Crystal; Symmetry; Case; Method; Remark; Result
Cu native-oxide surrogate, Cu2O(100) with 5.6 bridging OH per square nanometer; -; trimethylaluminium adsorbed, 1.43 nm² supercell; r2SCAN+rVV10; not checked against measurements; molecular adsorption energy (negative if bound) -1.43 eV
dissociation of adsorbed AlHF into adsorbed AlH and F on the Al/Ni-terminated NiAl(110) surface; -; -; rev-vdW-DF2; this method puts whole depositions too far uphill; reaction energy (each species adsorbed separately) 0.81 eV
palladium; Fm-3m; Cl bound to a monovacancy; PBEsol on rescaled r2SCAN geometries; "not checked against measurements; run without spin, though r2SCAN would give the crystal moments"; "log10 of the vacancies per host atom needed to trap half of the Cl (100 °C) -48.2; log10 of the vacancies per host atom needed to trap half of the Cl (400 °C) -27.6; log10 of the vacancies per host atom needed to trap half of the Cl (800 °C) -18.1"
amorphous Si3N4 surface with 4.3 NH2 nm⁻² and 4.3 NH nm⁻²; -; benzenethiol adsorbed, 1.16 nm² supercell; transition-state theory on rev-vdW-DF2//r2SCAN+rVV10; "not checked against measurements; one patch of a glass that a learned potential made; the slab has a lower form"; "Arrhenius activation energy of molecular desorption (250 °C) 0.65 eV; log10 of the rate constant of molecular desorption in s⁻¹ (150 °C) 9.5; log10 of the rate constant of molecular desorption in s⁻¹ (250 °C) 11.0; log10 of the rate constant of molecular desorption in s⁻¹ (350 °C) 12.0; log10 of the rate constant of molecular desorption in s⁻¹ (450 °C) 12.7"
CCHCH2CH(O)CHC adsorbed on W(110); -; -; RPBE//rev-vdW-DF2; the same calculation in rev-vdW-DF2 missed its lab check; formation energy (against CH4(g), H2O(g) and H2(g)) 5.92 eV
metallic rhodium; Fm-3m; vacancy-assisted Si migration, substituting for Rh, as a complex with a vacant Rh site; optB86b-vdW on r2SCAN geometries; the same calculation in r2SCAN missed its lab check on differences between solutes; "activation energy of diffusion with equilibrium vacancies 3.08 eV; activation energy of diffusion at a fixed vacancy concentration 1.03 eV"
4H-carborundum; P63mc; C-site F adjacent to a C monovacancy, 4H polytype, charge +2, spin 1/2, on the quasi-cubic site of C and the quasi-cubic site of C, about C1 symmetry, nucleus: Si with 4 C at 1.88 to 1.89 Å, 6.26 Å from the atom with the most spin; HSE06 hybrid DFT; -; "net spin on the atom (in its Voronoi cell) 0.013 electrons; net s spin on the atom (in its PAW sphere) 0.002 electrons; net p spin on the atom (in its PAW sphere) 0.006 electrons; net d spin on the atom (in its PAW sphere) 0.002 electrons"
β-gallia; -; O-site P, charge +1, on the O site with 3 Ga at 1.84 to 1.94 Å, atom: P with 1 O at 1.74 Å and 3 Ga at 2.22 to 2.24 Å, part of the defect; PBEsol ΔSCF on r2SCAN geometries; such values missed their lab check, which had only other elements; core-level P 2p binding-energy shift (relative to P on Ga's site at charge +2) -4.09 eV